At the r2SCAN level, grain-boundary Cu in fcc Rh, S11 (113)[11̄0] symmetric tilt boundary (substituting on the most compressed Rh site, one solute atom per 0.84 nm²) (remark: this method missed its lab check) shows a segregation energy from a substitutional site in bulk Rh (negative if bound) of -0.06 eV.